Calculated properties

Formula	Space group	Case	Method	Remark	Result
KSn2AsBr2 (11-20)	P-6m2	4.2 Å thick film	r2SCAN	-	electron affinity (EA) 3.14 eV
NaLaHfSnO6	I-4	-	r2SCAN	doubtful: the cell and its end members may not have kept one structure	energy relative to the composition-weighted average of NaLaHf2O6 and NaLaSn2O6 in their I-42m forms -10.85 meV/atom
Ge7Si5	P3m1	-	rev-vdW-DF2	-	calculated maximum gap around the Fermi energy 0.238 eV; calculated energy separation between the highest filled and lowest empty states 0.238 eV
ZrSSe	P3m1	free-standing 2D crystal, 4 layers thick	MACE-MPA-0+D3(BJ) (machine-learned potential)	-	energy of cleavage 0.45 J/m2
La2NP	R-3m	Pr substituting for La, 1 in 14	SevenNet-0 (machine-learned potential)	-	energy of substitution 0.15 eV
ordered In0.6Al0.4As (11-20)	R3m	8.4 Å thick film	HSE03	-	calculated energy gap 1.64 eV
ordered Ta0.5Nb0.5Sb (100)	Imm2	5.5 Å thick film	PBEsol	-	density of states at the Fermi energy 0.911 states/eV per atom
NaSbSeTe	Pmn21	neutral Se interstitial (Se_i), 32-atom supercell, elemental reference states	PBE+D3(BJ)	-	defect formation energy 1.03 eV
FeSnAs (100)	Pmn21	4.5 Å thick film	PBEsol	doubtful	surface energy 1.24 J/m2
BiSb7S6Se6	-	free-standing 2D crystal	rVV10	-	calculated energy gap 0.73 eV
MoAl5	P-1	neutral missing Al atom (v_Al) (next to 10 Al and 2 Mo), 36-atom cell, Mo-rich growth conditions	r2SCAN	-	defect formation energy 0.89 eV
In2GaAs2Sb (100)	Imm2	8.6 Å thick film	LDA	-	ionization energy 5.06 eV